Computed values

Task: estimate the r2SCAN meta-GGA result for SrRuGa6 in P4/mmm.
Answer: spectral position of the reflectivity minimum 410 nm and R at the reflectance dip 48 %

Q: What does r2SCAN meta-GGA give for Ca2MgPd3Al4 in P-4m2?
A: The spectral position of the reflectivity minimum is 400 nm and the R at the reflectance dip is 33 %.

Task: estimate the r2SCAN meta-GGA result for Sc5HfPd6 in Immm.
Answer: spectral position of the reflectivity minimum 440 nm and R at the reflectance dip 20 %

Q: What does r2SCAN meta-GGA give for TaV5W4 in P4/mmm?
A: The spectral position of the reflectivity minimum is 400 nm and the R at the reflectance dip is 52 %.

Task: estimate the r2SCAN meta-GGA result for Ca4Ag2O in I4/mmm.
Answer: spectral position of the reflectivity minimum 440 nm and R at the reflectance dip 15 %

Task: estimate the r2SCAN meta-GGA result for Ca2Au3ZnGe4 in P-4m2.
Answer: spectral position of the reflectivity minimum 530 nm and R at the reflectance dip 45 %

Task: estimate the r2SCAN meta-GGA result for Sc2IrGa in Fm-3m.
Answer: spectral position of the reflectivity minimum 530 nm and R at the reflectance dip 29 %

Task: estimate the r2SCAN meta-GGA result for Sc6SnAs2Te3 in C2/m.
Answer: spectral position of the reflectivity minimum 500 nm and R at the reflectance dip 34 %

Q: What does r2SCAN meta-GGA give for Heusler LiAg2In?
A: The spectral position of the reflectivity minimum is 460 nm and the R at the reflectance dip is 29 %.

Q: What does r2SCAN meta-GGA give for Ba2MgAu3Sn4 in P-4m2?
A: The spectral position of the reflectivity minimum is 480 nm and the R at the reflectance dip is 45 %.

Q: What does r2SCAN meta-GGA give for rock-salt GdP?
A: The spectral position of the reflectivity minimum is 400 nm and the R at the reflectance dip is 32 %.

Task: estimate the r2SCAN meta-GGA result for NiZn5 in P-62m.
Answer: spectral position of the reflectivity minimum 630 nm and R at the reflectance dip 44 %